Computed values

Crystal & Space group & Case & Theory & Remark & Result \\
\hline
Al$_3$NiY & Pnma, orthorhombic & +0.75% strain applied along the [010] axis & DFT (PBEsol) & - & density of states within about 0.4 eV of the Fermi level 0.451 states/eV per atom; energy relative to the unstrained cell 0.471 meV/atom; uniaxial stress, positive in tension 1.230 GPa \\
Sn$_3$WS$_4$Te$_4$ & P$\bar{6}$m2, hexagonal & keeping the WMo$_3$S$_4$Te$_4$ lattice & DFT-LDA & - & density of states within about 0.4 eV of the Fermi level 0.434 states/eV per atom \\
Ga$_2$AlTi$_6$N$_3$ & C2/m, monoclinic & keeping the Zr$_6$AlGa$_2$N$_3$ lattice & GAM & - & density of states within about 0.4 eV of the Fermi level 0.694 states/eV per atom \\
CuMg$_7$O$_8$ & R$\bar{3}$m, rhombohedral & external pressure of 10 GPa & r2SCAN meta-GGA & - & density of states within about 0.4 eV of the Fermi level 0.160 states/eV per atom; spin polarisation near the Fermi level -99.98 %; largest spin moment on one atom 0.650 μB \\
ZrW$_3$S$_7$Te & P3m1, trigonal & - & rev-vdW-DF2 & doubtful: the average over energy may be far from the value at the Fermi level itself, and can even change the other way & density of states within about 0.4 eV of the Fermi level 0.166 states/eV per atom \\
Bi$_2$Pb$_2$S$_5$ & P$\bar{3}$m1, trigonal & P$\bar{3}$m1 site ordering, fraction of unlike pairs = 0% & SOGGA & - & density of states within about 0.4 eV of the Fermi level 0.442 states/eV per atom \\
Pt$_2$La$_8$Se$_2$TeS$_3$ & C2/m, monoclinic & under biaxial strain of -2.25% in the (100) plane, other dimensions fixed & r²SCAN+SOC & - & density of states within about 0.4 eV of the Fermi level 0.598 states/eV per atom \\
AgPSe & Pnma, orthorhombic & under biaxial strain of +1.6% in the (001) plane, other dimensions fixed & MVS & - & density of states within about 0.4 eV of the Fermi level 0.110 states/eV per atom \\
Sr2ScRuO6 & P4/mmm & P4/mmm order with 33% unlike pairs & optPBE-vdW & - & density of states within about 0.4 eV of the Fermi level 0.585 states/eV per atom \\
BiSnAu$_2$ & P3m1, trigonal & keeping the Cu$_2$SnBi lattice & r2SCAN meta-GGA & - & density of states within about 0.4 eV of the Fermi level 0.326 states/eV per atom \\
Cr₂IrO₈Sb & Cmmm, orthorhombic & -0.75% uniaxial strain along [001] & r2SCAN meta-GGA & doubtful & density of states within about 0.4 eV of the Fermi level 0.209 states/eV per atom; spin polarisation near the Fermi level 85.44 %; largest spin moment on one atom 2.641 μB; energy relative to the unstrained cell 0.807 meV/atom; uniaxial stress, positive in tension -3.076 GPa \\
Fe3N2 & I4/mmm & spins alternating (100) planes & MS-B86bl & - & density of states within about 0.4 eV of the Fermi level 0.829 states/eV per atom; largest spin moment on one atom 2.629 μB; energy relative to the ferromagnetic start 2.11 meV per Fe atom \\
Pd$_2$B & Pnnm, orthorhombic & external pressure of 4 GPa & DFT (PBEsol) & - & density of states within about 0.4 eV of the Fermi level 0.258 states/eV per atom \\
Cu$_8$PtFe$_2$ & C2/m, monoclinic & - & TM & - & density of states within about 0.4 eV of the Fermi level 0.522 states/eV per atom; spin polarisation near the Fermi level -36.73 %; largest spin moment on one atom 2.733 μB \\
Ba3Bi2O7 & I4/mmm & +3% biaxial strain in the (001) plane, other dimensions held & SCAN+rVV10 & - & density of states within about 0.4 eV of the Fermi level 0.149 states/eV per atom \\
GeSi$_3$C$_3$ & R3m, rhombohedral & external pressure of 5 GPa & GFN1-xTB (tight binding) & - & density of states within about 0.4 eV of the Fermi level 0.207 states/eV per atom \\
Ni$_8$AuPtV$_2$ & P$\bar{4}$m2, tetragonal & - & MVS & - & density of states within about 0.4 eV of the Fermi level 0.976 states/eV per atom \\
Cd$_5$FeY & P4/mmm, tetragonal & - & HSE06 hybrid DFT & not the ground state; doubtful: the run may have ended in a false, metastable or unconverged electronic or spin state & density of states within about 0.4 eV of the Fermi level 0.487 states/eV per atom; largest spin moment on one atom 3.317 μB \\
Pt$_7$Nb$_6$ & R$\bar{3}$m, rhombohedral & - & PBEsol+SOC & - & density of states within about 0.4 eV of the Fermi level 0.882 states/eV per atom \\
Cu$_{12}$NbTi$_2$ & I4/m, tetragonal & - & r2SCAN meta-GGA & - & density of states within about 0.4 eV of the Fermi level 0.544 states/eV per atom \\
Sr2YFe3O9 & P-3m1 & - & TM & - & density of states within about 0.4 eV of the Fermi level 0.335 states/eV per atom; spin polarisation near the Fermi level -49.82 %; largest spin moment on one atom 2.870 μB \\
Mn3Fe9NiPt2 & Cm & - & HSE06 hybrid DFT & - & density of states within about 0.4 eV of the Fermi level 0.417 states/eV per atom; spin polarisation near the Fermi level -47.46 %; largest spin moment on one atom 3.620 μB \\
Mo2NbSnS8 & Amm2 & -0.8% uniaxial strain along [001] & r2SCAN meta-GGA & - & density of states within about 0.4 eV of the Fermi level 0.369 states/eV per atom \\
Fe$_2$HfB$_2$ & I4/mmm, tetragonal & under biaxial strain of +1.5% in the (001) plane, other dimensions fixed & DFT (PBEsol) & - & density of states within about 0.4 eV of the Fermi level 0.643 states/eV per atom; largest spin moment on one atom 1.390 μB; magnetocrystalline anisotropy (positive for an easy axis) 0.082 meV/atom; magnetocrystalline anisotropy per volume (positive for an easy axis) 1.266 MJ/m³; orbital moment of the most magnetic element 0.036 μB; energy relative to the unstrained cell 8.918 meV/atom \\